First-principles data

Compound & System & Theory & Remark & Result \\
\hline
hydroxylated w-ZnO(0001) with 5.6 bridging OH nm⁻² & surface cell area 1.08 nm² & r2SCAN+rVV10 & the polar slab has an unscreened field & highest occupied level of the slab relative to vacuum -4.23 eV; conduction band minimum of the slab relative to vacuum -2.67 eV \\
charge-compensated Ca-doped tetragonal HfO$_{2}$ (P42/nmc) with Ca on 3.12% of cation sites and vacancies on 1.56% of O sites & epitaxial constraint: polar phase (001), biaxial strain -1%, orientation of lowest energy for this phase, 1 SQS, Hf$_{31}$CaO$_{63}$ & DFT-r2SCAN & the same calculation in r2SCAN+rVV10 missed its lab check; the tetragonal cell has distorted in this method & total energy difference with respect to the Pca2_1 ferroelectric film 56.0 meV per formula unit \\